{"compound": "Zn2WO4", "space_group": "C2/c", "system": "(001) surface, 8.7 Å film", "method": "HISS", "remark": "doubtful: the cells may differ in a second way, such as a distortion that only some of them made, so their differences needn't come from the stated change", "computed band gap [eV]": 2.62}
{"compound": "IrPbNaH6", "space_group": "F-43m", "system": "Mn dopant on an Ir site, sublattice concentration 1/4", "method": "DFT-PBEsol", "substitution energy [eV]": 2.39}
{"compound": "AsSe2", "space_group": "C2/m", "method": "r2SCAN+D3(BJ)", "hole mass (harmonic mean over directions) [m_e]": 0.421}
{"compound": "Cs2PoAt6", "space_group": "Fm-3m", "system": "Al dopant on a Po site, sublattice concentration 1/4", "method": "DFT (LDA)", "remark": "doubtful", "net spin moment of the cell [μB]": 0.438, "largest spin moment on one atom [μB]": 0.051}
{"compound": "MnTa4(110) surface", "space_group": "I4/m", "system": "15.3 Å slab", "method": "DFT-r2SCAN", "mean distance to the nearest neighbour [Å]": 2.649, "distance between the film's outermost nuclei [Å]": 13.73, "shortest distance between two atoms [Å]": 2.487}
{"compound": "Ba2InGa7", "space_group": "P-4m2", "system": "neutral Ba-on-Ga antisite (site 2 of 5), 30-atom cell", "method": "DFT-r2SCAN", "mean outward shift of the defect site's first shell of neighbours [Å]": 0.327, "largest shift of a host atom [Å]": 0.370}
{"compound": "WAg2Se4", "system": "vanadium dopant on a W site in a sheet, sublattice concentration 1/4", "method": "BEEF-vdW", "work function [eV]": 5.61}
{"compound": "Ga4Zn2Ag5", "space_group": "P-1", "method": "DFT-r2SCAN", "lattice constant a [Å]": 3.086, "lattice constant b [Å]": 6.513, "lattice constant c [Å]": 9.372}